compound & symmetry & functional & D(EF) [per eV per atom] \\
\hline
rhombohedral Mn6CN & R-3, #148 & DFT-r2SCAN & 0.72 \\
orthorhombic La4BiTe3 & Cmmm, #65 & r2SCAN+rVV10 & 0.55 \\
Y5Ga2Sn & I4/mcm & DFT-r2SCAN & 0.62 \\
monoclinic ordered RhSn0.25Ge0.75 & Pm, #6 & DFT-r2SCAN & 0.48 \\